Computed values

Within HSE06, N_O in amorphous In-Ga-Zn-O (In:Ga:Zn = 2:3:1) (site: O, original coordination: 2 Ga (1.84, 1.85 Å) + 1 In (2.16 Å), Fermi level: CBM, reference states: ½N2 and ½O2) (remark: a learned potential made the glass; not checked against measurements, and a related check on crystals missed; one site in one model) is found to have a formation energy of the defect in the +1 charge state of 6.47 eV and a formation energy of the defect in the -1 charge state of 3.71 eV. Within rev-vdW-DF2, CH2CHCHCH2O on Ru(10-15) (remark: this method missed its lab check) is found to have a formation energy referenced to gas-phase CH4, H2O and H2 of 2.04 eV.